We ran one-shot HSE06 on r2SCAN+rVV10 orbitals and geometries on an unsupported 6-cation-layer ZrO2 (-111) slab cleaved from the monoclinic P21/c phase (bare, doped with 1 Sn for Zr per 44 Å² cell, dopants in the second cation layer) (remark: not checked against measurements) and found that its solution energy (taking up rutile SnO2 and giving off monoclinic ZrO2) is 0.551 eV per Sn.